First-principles data

compound  symmetry  system  method  remark  surface energy γ [J/m^2]
cobalt antimony sulfide (CoSbS)  P213, #198  (110) face, spin polarization neglected  DFT-r2SCAN  may be polar  1.19